Calculated properties

1. N2 as a molecular interstitial in an amorphous oxide with cation composition Ga:Zn = 1:2, charge 0, as an N2 molecule, with N bonded to Zn at 2.33 Å, and N bonded to no metal: r2SCAN meta-GGA (remark: a learned potential made the glass) d_N–N 1.093 Å, maximum harmonic wavenumber ν̃_max of the defect atoms, host held fixed 2405 cm^-1, average partial charge of that nitrogen from Bader analysis -0.02 e